Computed values

RPBE predicts that an orthorhombic Ga₄ThDy₂(001) slab (Immm) has a H adsorption energy (RPBE) of -0.21 eV, a *OH adsorption energy ΔE from RPBE of -1.52 eV and a ΔE_H* − ΔE_OH* from RPBE of 1.31 eV.